DFT results

crystal	system	functional	remark	result
amorphous SiO2 with 4.1 OH per nm²	reaction O-H* + Ru(EtCp)2 → O-Ru(EtCp)* + EtCpH (Ru(EtCp)2 = bis(ethylcyclopentadienyl)ruthenium) at a full inhibitor layer of dichlorodimethylsilane (bound by SiMe2Cl2 + H* → SiC2H6Cl* + HCl; 2.8 per nm²), less one molecule per cell,, 1.45 nm² cell, gas at 10 Pa	transition-state theory on HSE06-D3(BJ)//r2SCAN+rVV10	not checked against measurements; one patch of a glass that a learned potential made; the slab has a lower form; with estimated vibrations	log₁₀ of the net reaction rate per surface site (s⁻¹) at 150 °C, side reactions ignored -26.4; log₁₀ of the net reaction rate per surface site (s⁻¹) at 250 °C, side reactions ignored -22.0; log₁₀ of the net reaction rate per surface site (s⁻¹) at 350 °C, side reactions ignored -19.0
amorphous Si3N4 with surface densities of 4.3 NH2 and 4.3 NH per nm²	reaction WF6 → WF5* + F* at a full inhibitor layer of acetylacetone (enol) (bound by Hacac + NH2* → C5H7O2* + NH3; 3.4 per nm²), less one molecule per cell,, surface cell area 1.16 nm², p = 10 Pa	transition-state theory on rev-vdW-DF2//r2SCAN+rVV10	not checked against measurements; a product has no bond to the surface, and might desorb; a surface atom is drawn up, over an unknown barrier; an unconfirmed saddle; its edge-sharing tetrahedra may be unusually reactive; one patch of a glass that a learned potential made; the slab has a lower form; with estimated vibrations	log₁₀ of the net reaction rate per surface site (s⁻¹) at 250 °C, side reactions ignored -12.8; log₁₀ of the net reaction rate per surface site (s⁻¹) at 400 °C, side reactions ignored -9.7; log₁₀ of the net reaction rate per surface site (s⁻¹) at 550 °C, side reactions ignored -7.8